With r2SCAN, we obtain for the 237Np Mössbauer spectrum of AcNpO5 (#71) an isomer shift against NpAl2 (Np) of -83 mm/s, a quadrupole coupling (Np) of 108.35 mm/s, a field gradient Vzz (Np) of 55.4 ×10²¹ V/m² and a field gradient's asymmetry (Np) of 0.50.
With r²SCAN+rVV10, we obtain for Ag4Te3 (Fd-3m) a unscreened plasma energy of free electrons of 1.92 eV, a lowest plasmon of 1.97 eV, a width of clear window above plasmon of 0.48 eV, a plasmonic quality −ε1/ε2 at 633 nm of 0.35, a sunlight absorbed by an opaque piece of 54 % and a daylight through a 10 nm film of 89 %.
Calculations on SrRhBi (#62) with r²SCAN+rVV10 yield a permittivity at 633 nm (ε1) of 0.41 and a permittivity at 633 nm (ε2) of 7.9.
With r2SCAN, we obtain for CaPd4CuGa2 (#166) a unscreened plasma energy of free electrons of 5.71 eV, a least unscreened plasma energy over polarisations of 4.51 eV, a lowest plasmon of 11.84 eV, a plasmonic quality −ε1/ε2 at 633 nm of 0.38, a sunlight absorbed by an opaque piece of 34 % and a daylight through a 10 nm film of 34 %.
With r2SCAN, we obtain for YZrZn (#129) a formation energy of -0.18 eV per atom.
With r²SCAN+rVV10, we obtain for SrYAuTe2S (Cmcm) an electron density of states mass of 0.82 m_e, an effective density of conduction states at 300 K of 1.9e+19 per cm³, a distance to the next conduction band of 0.18 eV, a hole mass of 0.39 m_e, a hole density of states mass of 0.53 m_e and an effective density of valence states at 300 K of 9.8e+18 per cm³.
With r²SCAN+U, we obtain for MnIrAsO6 (#163) a states at Fermi level with spin-orbit coupling of 0.19 per eV per atom.
With r2SCAN, we obtain for Y4MgZn3 (Pmmm) an elastic constant (C44) of 19.2 GPa, an elastic constant (C55) of 47.2 GPa and an elastic constant (C66) of 47.5 GPa.
Calculations on Sc2Hf3Fe2 (#12) with r2SCAN yield a resistivity times mean free path along worst axis of 51.5 ×10⁻¹⁶ Ω m².
With r2SCAN, we obtain for YWN3 (#26) a bulk modulus of 163 GPa.
With r2SCAN, we obtain for Li4RhCuSn2 (#115) a volume of 15.3 Å³ per atom.
Calculations on Sc3PdZn2 (P-3m1) with r2SCAN yield a mean Bader basin volume (Sc) of 11.8 Å³, a mean Bader basin volume (Pd) of 28.0 Å³ and a mean Bader basin volume (Zn) of 23.1 Å³.
Calculations on (NH4)2ReI6 (#128) with r²SCAN+rVV10 yield a mean Bader charge (N) of -1.13 e, a mean Bader charge (H) of 0.48 e, a mean Bader charge (Re) of 1.02 e and a mean Bader charge (I) of -0.44 e.
With HSE06, we obtain for C11H11Br2NO5 (#2) a theoretical least direct gap of 3.10 eV and a theoretical band gap with spin-orbit coupling of 3.01 eV.
With r2SCAN, we obtain for Sc4RuGa (#123) a mean Bader charge (Sc) of 1.02 e, a mean Bader charge (Ru) of -2.36 e and a mean Bader charge (Ga) of -1.73 e.
With r2SCAN, we obtain for ordered MgIn0.5Al0.5 (#166) a field gradient Vzz (Mg) of -0.19 ×10²¹ V/m², a field gradient's asymmetry (Mg) of 0.00, a quadrupole coupling size (Mg) of 0.924 MHz, a highest NQR line (Mg) of 0.277 MHz, a field gradient Vzz (In) of -11.4 ×10²¹ V/m² and a field gradient's asymmetry (In) of 0.00.